{"formula": "C DB backed by three Si atoms near the 4H-SiC(11-20)/SiO2 interface", "case": "0.9 Å into the 4H-SiC from interface 1", "xc": "HSE06", "remark": "one site in one model", "integrated spin density in charge state 0 [μ_B]": 1, "shortest bond length of the C atom, to Si, charge state 0 [Å]": 1.814, "IAO-based partial atomic charge on C at total charge 0 [e]": -0.86, "peak single-atom spin from Hirshfeld population analysis, on C, in the 0 charge state [μ_B]": 0.60}
{"formula": "an O vacancy with added H near the interface of amorphous SiO2 on amorphous InGaZnO4", "case": "0.3 Å into the amorphous SiO2 from interface 1", "xc": "HSE06", "remark": "one site in one model; the passivant doesn't stay bonded at the defect; its depth differs with its charge", "integrated spin density in charge state +3 [μ_B]": 0.00, "shortest bond length of the H atom, to O, charge state +3 [Å]": 0.980, "IAO-based partial atomic charge on H at total charge +3 [e]": 0.38}